[r²SCAN+rVV10] Rb2K2ZnP2 (R-3m): electron eff. mass (ab plane) = 0.31 m₀, me* along c = 0.28 m₀
[r²SCAN] CoAu3Al6 (#156): imaginary part of the interband dielectric function at 3 eV = 20, imaginary part of the interband dielectric function at 5 eV = 7.8
[r²SCAN] LaPdCuGe2 (#119): worst-axis ρ0λ = 16.4 ×10⁻¹⁶ Ω m²
[r²SCAN] Nb4Ni5Sn5 (#82): Sn 5p PDOS per atom integrated over occupied states = 2.9, tin 5p band centre (filled states only, valence band top at zero) = -2.50 eV
[r²SCAN] NbPt7 (C2/m): Re εr at 633 nm wavelength = -11, imaginary dielectric function ε2(633 nm) = 38
[r²SCAN + spin-orbit coupling] SrBr2·2H2O (#12): VB spin splitting = 0.00 meV, coefficient α of the SOC-induced valence-band spin splitting = 0.00 eV Å, spin splitting of the conduction band = 0.00 meV, linear spin-splitting coefficient of the conduction band = 0.00 eV Å
[r²SCAN] Sr4Pd3Sn (Pmm2): reflectance at 450 nm = 41 %, reflectance at 550 nm = 45 %, reflectance at 633 nm = 44 %, reflectance at 650 nm = 44 %
[r²SCAN+rVV10] Sr2Sb (P4/nmm): electron eff. mass (ab plane) = 0.78 m₀, me* along c = 0.49 m₀
[HSE06] TlIr(SO4)2 (#147): calculated direct band gap = 4.35 eV, bandgap calculated with spin–orbit coupling (SOC) = 4.24 eV, calculated direct band gap with SOC = 4.24 eV
[HSE06] BaFePuO6 (#163): maximum absolute local magnetic moment on Fe (atomic-sphere integration) = 4.01 Bohr magnetons, maximum absolute local magnetic moment on Pu (atomic-sphere integration) = 1.30 Bohr magnetons
[r²SCAN] Zr2Rh3Al (#194): first-neighbor distance r(Rh–Al) = 2.51 Å, first-neighbor distance r(Zr–Rh) = 2.84 Å
[r²SCAN+rVV10] C12H12CoN8O2 (#14): formation energy per atom = -0.04 eV atom⁻¹
[r²SCAN+rVV10] BaSrCu (#6): volume magnetization μ0M = 0.009 T, P(EF) = 5 %
[r²SCAN] MgPdZnIn (#47): electronic density of states at the Fermi level N(EF) = 0.29 per eV per atom
[r²SCAN] V3PtB4 (#47): logarithmic volume derivative of the magnetic moment = 4.44, bulk modulus of elasticity = 271 GPa
[r²SCAN + spin-orbit coupling] NiRhCuZn (#216): spin magnetisation = 0.14 T
[r²SCAN] Sc2MnSn2 (C2/m): plasma energy ħω_p = 1.42 eV, root-mean-square Fermi velocity = 1.94 ×10⁵ m/s, λ × ρ0 = 56.8 ×10⁻¹⁶ Ω m², minimum plasma energy ħω_p = 1.16 eV, ωp,max = 1.70 eV, resistivity scaling figure of merit ρλ for the best axis = 39.8 ×10⁻¹⁶ Ω m²
[r²SCAN] Fe2Ni5Ir2 (C2/m): electronic density of states at the Fermi level N(EF) = 0.88 per eV per atom
[r²SCAN] CaNi5Ga7 (Imm2): principal EFG component Vzz at the Ca site = 1.03 ×10²¹ V/m², electric field gradient asymmetry η at the calcium nucleus = 0.83, abs(CQ) for Ca = 1.02 MHz, position of the highest-frequency peak in the calcium NQR spectrum = 0.202 MHz
[r²SCAN] ZrTi2Sb (Cmcm): DOS(EF) (with SOC) = 0.51 per eV per atom
[r²SCAN] HfAuZn4 (#191) (remark: metallic, and in good metals electrons carry most of the heat): Pugh ratio (K/G) = 2.70, longitudinal sound velocity = 4.00 km/s, transverse speed of sound = 1.99 km/s, average acoustic velocity = 2.23 km/s, Debye temperature θD = 265 K, κph,min = 0.71 W/mK
[r²SCAN] Sr2Rh4Sb3 (#64): worst-axis ρ0λ = 29.0 ×10⁻¹⁶ Ω m²
[r²SCAN] Hf4FeZn3 (#123): incompressibility = 127 GPa
[HSE06] NiOCl (#59): calculated band-gap energy = 0.00 eV
[r²SCAN] NbCoRhIn (#216): Nb 4d PDOS per atom integrated over occupied states = 4.2, Nb 4d-band center vs. EF (occupied states) = -2.77 eV, Co 3d PDOS per atom integrated over occupied states = 7.8, Co 3d-band center vs. EF (occupied states) = -2.35 eV, Rh 4d PDOS per atom integrated over occupied states = 8.3, Rh 4d-band center vs. EF (occupied states) = -3.09 eV
[r²SCAN] Fe2CoAl (#71): elastic modulus c44 = 58.0 GPa, elastic modulus c55 = 144 GPa, elastic modulus c66 = 146 GPa
[r²SCAN] Ca5P4 (#64): me* along c = 0.61 m₀, effective electron mass in the b direction = 0.71 m₀, electron m* (∥ a) = 26 m₀
[r²SCAN + spin-orbit coupling] Hf2N2S (#194): r2SCAN+SOC band gap = 1.19 eV
[r²SCAN+rVV10] Rb3ScPa2Te6 (C2/m): Rb 4p PDOS per atom integrated over occupied states = 6.0, Rb 4p-band center vs. EF (occupied states) = -12.74 eV, Sc 3d PDOS per atom integrated over occupied states = 1.7, Sc 3d-band center vs. EF (occupied states) = -2.72 eV, Pa 6d PDOS per atom integrated over occupied states = 2.6, Pa 5f PDOS per atom integrated over occupied states = 1.9
[r²SCAN] La2IrZnIn (#11): cell volume per atom = 25.8 Å³ per atom
[r²SCAN] Fe4NiPd15 (P4/mmm): volume magnetization μ0M = 0.80 T, P(EF) = -57 %
[r²SCAN+rVV10 shifted to the HSE06 gap] Fr2SiCl6 (#225): refractive index extrapolated to infinite wavelength = 1.73, high-frequency dielectric constant = 2.99, real part of the complex refractive index at 589 nm = 1.75, Abbe coefficient = 50, photon energy hν at the 1 per micron onset of direct absorption = 5.13 eV, calculated absorption onset relative to the band gap = 0.44 eV